Simulation summary

Formula	Space group	Case	Functional	Remark	Result
Cr₄Fe₈AlGa₃	P-43m, cubic	-	r²SCAN	-	volume 12.6 Å³/atom
CoNi₃Al₃ (010)	Imm2, orthorhombic	slab thickness = 8.8 Å	r²SCAN	-	work function 4.48 eV
Y₆Al₂O	Fm-3m, cubic	point defect Ge_Al, 25% Ge substitution	r²SCAN	-	density of states within about 0.4 eV of the Fermi level 0.910 states/eV per atom
Sn₄Ge₁₁Si	P3m1, trigonal	neutral point defect Va_Ge (site 9 of 11), 48-atom host supercell	r²SCAN	doubtful: a label or description may not fit the structure that was computed	density of states within about 0.4 eV of the Fermi level 0.150 states/eV per atom
HfZrBiSb	P-3m1, trigonal	point defect Sn_Sb (next to 6 Zr), substituted fraction x = 1/8	r²SCAN+SOC	doubtful: it includes the strain energy of another functional's geometry	substitution energy 0.58 eV
ScCr₂Te₄	C2/m, monoclinic	-	GGA-PBEsol	without LO-TO splitting	top optical phonon 245 cm-1
O3-NiO₂	-	atomically thin sheet, 2 layers thick	LDA	-	ionization energy 8.23 eV
Ga4AlAsSb4	Cm	(010) surface, 6.4 Å film	GGA-PBEsol	-	surface energy 0.60 J/m2
RhPdCuIn	F-43m, cubic	neutral point defect Va_In, relative to the pure elements, supercell of 32 atoms	LDA	doubtful	defect formation energy 3.76 eV
MnCo₂Al₃	P4/mmm, tetragonal	neutral point defect Al_Mn, 24-atom host supercell	HSE	-	density of states within about 0.4 eV of the Fermi level 0.270 states/eV per atom; spin polarisation near the Fermi level -10.78 %; net spin moment of the cell 15.86 μB; largest spin moment on one atom 3.571 μB
Hf₂WGa₂ (100)	P4/mbm, tetragonal	slab thickness = 3.4 Å	LDA	-	work function 3.98 eV
BSe	Fmm2, orthorhombic	-	HSE06+D3	doubtful	mean electron mass 0.36 m_e
CaRhFeAs₂	F222, orthorhombic	-	PBEsol+DMFT	-	largest lasting moment of a d shell in the paramagnet 0.742 μB; largest instantaneous moment of a d shell 1.892 μB; mass enhancement of the quasiparticles 1.601
SnSi₄C₃Ge₂	Imm2, orthorhombic	atomically thin sheet, 2 layers thick	r²SCAN+rVV10	doubtful: two programs disagree under rev-vdW-DF2	cleavage energy 0.36 J/m2
MnBeSe₂	P-4m2, tetragonal	-	SevenNet-l3i5 (machine-learned potential)	-	shear modulus (Hill average) 25.01 GPa; Young's modulus (Hill average) 67.06 GPa; Poisson's ratio (Hill average) 0.341; longitudinal speed of sound in a polycrystal 4.939 km/s; transverse speed of sound in a polycrystal 2.428 km/s; elastic Debye temperature 290.9 K
TiNbGe (100)	P4/nmm, tetragonal	slab thickness = 10.8 Å	HSE	-	work function 3.93 eV
LaAl₂Si₂	P-3m1, trigonal	neutral point defect Va_Si, 45-atom host supercell	GGA-PBEsol	-	density of states within about 0.4 eV of the Fermi level 0.399 states/eV per atom
CaZnIn₅	P4/mmm, tetragonal	-	vdW-DF3-opt2	-	density of states within about 0.4 eV of the Fermi level 0.431 states/eV per atom
ScIrBi	F-43m, cubic	neutral point defect Arᵢ, relative to the pure elements, supercell of 24 atoms	MS0	doubtful: it includes the strain energy of another functional's geometry	defect formation energy 4.50 eV
Co₂Ni₃	I4/mmm, tetragonal	-	PET-OMat-S (machine-learned potential)	-	bulk modulus 193 GPa
Ta₄FeP	P4/mcc, tetragonal	point defect W_Ta, substituted fraction x = 1/16	HSE	-	density of states within about 0.4 eV of the Fermi level 0.492 states/eV per atom
Cd₈SeSTe₆	Pm, monoclinic	-	GGA-PBEsol	doubtful: the gap is so narrow that the bands may be inverted	hole mass (harmonic mean over directions) 0.116 m_e
VPt₄SSe₉	P3m1, trigonal	neutral point defect Va_Pt (site 3 of 4), 45-atom host supercell	HSE06+D3(BJ)	doubtful: differences from other cells or methods may come from unequal k-meshes, smearings or other settings	largest spin moment on one atom 1.804 μB
Hf₆CuAs₂ (10-10)	P-62m, hexagonal	slab thickness = 6.3 Å	HSE	-	density of states within about 0.2 eV of the Fermi level 0.921 states/eV per atom